DFT results

PBE0-D3(BJ) predicts that the gas-phase reaction SiCl2(PMe3) → SiCl2 + PMe3 has a Si-P distance to the leaving ligand in the reactant of 2.363 Å, a total Wiberg-Mayer bond order to the leaving ligand of 0.77, a relaxed force constant of the bond that breaks of 106 N/m, a Bader charge on the leaving ligand in the reactant of 0.14 e and an electronic dissociation energy to unrelaxed fragments of 161 kJ/mol.